Simulation summary

Within HSE06, Sr₄Ti₂MoRuO₁₂ in I4/mmm (remark: doubtful: the reference from which the result counts may be unsound) is found to have a mixing energy relative to Sr<sub>2</sub>TiRuO<sub>6</sub> and Sr<sub>2</sub>TiMoO<sub>6</sub> in the P4/mmm structure of -86.10 meV per atom.